trigonal BiFeSbO6 (P312) | r²SCAN+U | Bi-6s N(EF) per eV per Bi atom: 0.24 | Bi-6p N(EF) per eV per Bi atom: 0.010 | Fe-3d N(EF) per eV per Fe atom: 0.081 | Sb-5s N(EF) per eV per Sb atom: 0.005 | Sb-5p N(EF) per eV per Sb atom: 0.012 | O-2p N(EF) per eV per O atom: 0.14